First-principles data

divanadium nitride (V$_{2}$N) (No. 162), B interstitial, most stable site, B next to 6 V and 1 N, host N displaced off the lattice sites by r2SCAN meta-GGA => energy quantum of the softest of the three localised boron vibrations with the host held fixed 88 meV, B LVM energy (middle of 3 modes, fixed host) 88 meV, highest B vibrational frequency ħω in the rigid-lattice approximation 88 meV